According to AM05, a (010)-oriented Au₃InSbBi surface (P2₁/m) (6.1 Å film) (remark: doubtful: it includes the strain energy of another functional's geometry) has a surface energy of 0.75 J/m2. According to hybrid DFT (HSE06), ordered YPt₂In₀.₅Al₀.₅ (P3̄m1) has a density of states within about 0.2 eV of the Fermi level of 0.460 states/eV per atom. At the evGW0@r2SCAN level, ordered Cd₀.₇₅Zn₀.₂₅Te (Cm) shows a theoretical band gap of 1.92 eV. According to DFT-PBEsol, TiCoAl (P63/mmc) has an elastic constant C33 of 302.7 GPa, an elastic constant C44 of 39.87 GPa, a Poisson's ratio (Hill average) of 0.326, a longitudinal speed of sound in a polycrystal of 6.681 km/s, a transverse speed of sound in a polycrystal of 3.395 km/s and an elastic Debye temperature of 478.2 K.